First-principles data

| Crystal | Space group | System | Method | Drop in ledge energy per repeat length on geometry optimization [meV] | Excess broken bonds over the flat terrace per repeat unit of the step edge (bond length ≤ 2.94 Å) | Translational period parallel to the ledge [Å] | Step height [Å] |
|---|---|---|---|---|---|---|---|
| cubic Co | Fm-3m | close-packed B-type step (triangular microfacet) on the (111) surface, unreconstructed, one layer high, from the vicinal (221) surface with terraces 7.1 Å wide | DFT (PBEsol) | 34 | 2 | 2.45 | 2.00 |